TaV2Mo8 (C2/m)
functional: r2SCAN
quadrupole coupling size (V): 0.351 MHz
highest NQR line (V): 0.071 MHz

AuPd6Ta (P4/mmm, #123)
functional: r2SCAN
mean Bader basin volume (Ta): 12.5 Å³
mean Bader basin volume (Pd): 15.5 Å³
mean Bader basin volume (Au): 17.9 Å³

AuGeSiP3 (Cm, #8)
functional: r2SCAN
interband ε2 (3 eV): 19
interband ε2 (5 eV): 10

AlPdRhZr (F-43m, #216)
functional: r2SCAN
volume: 16.1 Å³/atom